Computed values

bare (111) face of copper, reaction RuO4 → RuO3* + O* at a full inhibitor layer of iodoethane (bound by EtI → C2H5* + I*; 2.7 per nm²), less one molecule per cell,, 10 Pa gas pressure, 1.48 nm² cell by transition-state theory on rev-vdW-DF2//r2SCAN+rVV10 (remark: not checked against measurements; the product can fall back, so it assumes a further step that takes 1 s; with estimated vibrations) -> log10 of the site-normalized net reaction rate in s⁻¹ at 150 °C, with competing channels neglected -5.5, log10 of the site-normalized net reaction rate in s⁻¹ at 250 °C, with competing channels neglected -4.3, log10 of the site-normalized net reaction rate in s⁻¹ at 350 °C, with competing channels neglected -3.5
an isolated pair of neutral La and Au atoms, lowest electronic state found, positive if the Au end is positive by scalar-relativistic r2SCAN -> dipole moment with the atoms 0.9 Å apart 2.15 D, dipole moment with the atoms 1 Å apart -0.32 D, dipole moment with the atoms 1.1 Å apart -3.33 D, dipole moment with the atoms 1.2 Å apart -5.08 D, dipole moment with the atoms 1.3 Å apart -6.25 D, dipole moment with the atoms 1.4 Å apart -7.01 D
non-crystalline Al2O3 with 7.2 surface OH groups per square nanometer, reaction W(CO)6 → W(CO)5* + CO at a full inhibitor layer of aniline (bound by aniline + OH* → C6H6N* + H2O; 4.5 per nm²), less one molecule per cell,, 10 Pa gas pressure, 1.11 nm² cell by transition-state theory on rev-vdW-DF2//r2SCAN+rVV10 (remark: not checked against measurements; from a constrained structure, not a true saddle; one patch of a glass that a learned potential made; the slab has a lower form; with estimated vibrations) -> log10 of the site-normalized net reaction rate in s⁻¹ at 150 °C, with competing channels neglected -31.0, log10 of the site-normalized net reaction rate in s⁻¹ at 250 °C, with competing channels neglected -25.2, log10 of the site-normalized net reaction rate in s⁻¹ at 350 °C, with competing channels neglected -21.2
amorphous TiO2, one H2O molecule, at one cell's bottleneck, centred 1.59 Å from the nearest atom of the undisturbed glass, closest contact H to O 1.38 Å by r2SCAN on r2SCAN+rVV10 geometries (remark: not checked against measurements; a learned potential made the glass; bonds of the glass change; for the intact gas, which may also react with the glass; the gas reacts beyond the saddle; a lower path may be missing) -> energy barrier for permeation from the gas phase to the highest saddle point on the most favourable path through the glass 2.37 eV, diffusion barrier (highest point on the lowest-barrier path through the glass, relative to the lowest-energy site) 3.11 eV
uncharged aqueous species [TeCl2(OH)2(H2O)], distorted square pyramid, spin multiplicity 1 by ωB97M-V/SMD//B3LYP-D4 with no outer waters -> IAO net charge q(Te) 1.91 e, average IAO charge per Cl ligand -0.55 e, average intrinsic atomic orbital (IAO) charge per OH ligand -0.45 e, net charge of the inner-sphere water molecule in the intrinsic atomic orbital basis 0.08 e, max q_IAO(H) 0.427 e
Langmuir–Hinshelwood step Ti(CH3)* + H* → Ti* + CH4* on Al-terminated Al3Ti(110) by RPBE//rev-vdW-DF2 (remark: the saddle is only one stage's, and another may be higher; DFT didn't follow the whole path) -> reaction barrier referenced to the separately adsorbed reactants 0.23 eV
BN (space group F-43m), Zr on B's site, charge +1, no free-carrier scattering, 1e20 defects/cm³ by r2SCAN + T-matrix and Boltzmann transport (remark: this method missed its lab check on dopants that give free carriers; the defect's scattering is probably a little low) -> phonon thermal conductivity at room temperature with defect-induced force-constant changes but no mass difference 297 W/m·K
C (space group Fd-3m) by r2SCAN + Boltzmann transport (3- and 4-phonon scattering) (remark: only informally compared with measurements) -> lattice thermal conductivity at room temperature without isotope scattering 3310 W/m·K
O interstitial in an electrode/dielectric/electrode stack of (010)-oriented monoclinic HfO2 between W(110), d = 1.7 Å from the electrode's outermost plane, interface 1, 9.4×10¹³ cm^-2 by DFT-HSE06 (remark: one site in one model; only its sign was checked against measurements) -> Δφ_bn (positive if EWF rises) 0.07 eV
non-crystalline In–Ga–Zn oxide with [In]:[Ga]:[Zn] = 1:3:2, O atom (bonded to 1 In, 1 Ga and 1 Zn; 2.95 Å from the defect) (the higher in coupling of 2 such) at an O vacancy holding one H (charge +1; as H on metal; the missing O was bonded to 2 In, 1 Ga and 1 Zn; nearest metals Ga at 1.7 Å, In at 2.1 Å, In at 2.6 Å, Zn at 2.6 Å and Ga at 3.7 Å) by HSE06 on r2SCAN geometries (remark: such values missed their lab check; a learned potential made the glass) -> ¹⁷O quadrupole coupling C_Q (eQV_zz/h) 6.20 MHz
GeO2-covered Ge(001), O atom (bonded to 2 Ge at 1.79 to 1.80 Å with an angle of 135°; 0.8 Å into the Ge from the interface) in a stack by HSE06 ΔSCF (remark: atoms' shifts narrowly missed their lab check; one small model of the interface; includes this model's interface dipole) -> ΔE_B(O 1s) referenced to the average line position inside the a-GeO2 layer -1.15 eV
gas-phase bond cleavage in GeCl2I2⁻ yielding GeCl2I + I⁻ by ωB97M-V//ωB97X-D3(BJ) (remark: not checked against measurements) -> dissociation energy at 0 K 1.87 eV